compound & theory & remark & result \\
\hline
CaMo/a-ZrO$_2$ interface & DFT-r2SCAN & a learned potential made the glass; this method failed a lab check: effective work function on HfO₂ & Φ$_m$,eff 3.541 eV \\
crystalline Cr/a-Al$_2$O$_3$ interface, with 7 interfacial O atoms per nm² & DFT-r2SCAN & a learned potential made the glass; this method failed its lab check & Φ$_m$,eff 5.417 eV \\
crystalline HfTiC2 on amorphous ZrO2 & DFT-r2SCAN & a learned potential made the glass; this method failed its lab check & Φ$_m$,eff 4.539 eV \\
crystalline Ir$_3$Au/a-HfO$_2$ interface & DFT-r2SCAN & a learned potential made the glass; this method failed its lab check & Φ$_m$,eff 5.144 eV \\
Ti/a-SiO$_2$ interface & DFT-r2SCAN & a learned potential made the glass & Φ$_m$,eff 3.737 eV; separated-electrode WF 3.540 eV; unrelaxed work of separation 3.264 J/m^2 \\
Mo$_3$Tl/a-Al$_2$O$_3$ interface & DFT-r2SCAN & a learned potential made the glass; this method failed a lab check: effective work function on HfO₂ & Φ$_m$,eff 4.014 eV \\
crystalline Zr3AlN4 on amorphous Al2O3 with 2 O/nm² between them & DFT-r2SCAN & a learned potential made the glass; this method failed its lab check & Φ$_m$,eff 3.277 eV \\
Ni3Ta on amorphous ZrO2 & DFT-r2SCAN & a learned potential made the glass; this method failed a lab check: effective work function on HfO₂ & Φ$_m$,eff 4.257 eV \\